When magnesium monosulfide (MgS) (P4_2/mnm, #136) ((110) in-plane biaxial strain of -1%) is calculated with HSE06+BSE, the real part of the complex refractive index at 589 nm with excitonic effects is 2.230. When unstrained MgS (Fm-3m) is measured, the refractive index is 2.268 (at 589 nm, 298 K).
We ran HSE06+BSE on 8H-carborundum ((0001) in-plane biaxial strain of -0.5%) and found that its real part of the complex refractive index at 589 nm with excitonic effects is 2.719. In experiments on unstrained SiC (hexagonal, P63mc), the refractive index is 2.63 (300 K).